Computed values

r²SCAN run on GaAg2Sr6 (Fmmm, orthorhombic) finished: spectral width of the indefinite-permittivity range = 0.00 eV, mean ε2 over 800–2500 nm (interband only, no Drude term) = 30
r²SCAN run on Al3Pd2Gd (P6/mmm, hexagonal) finished: spectral width of the indefinite-permittivity range = 0.00 eV, mean ε2 over 800–2500 nm (interband only, no Drude term) = 23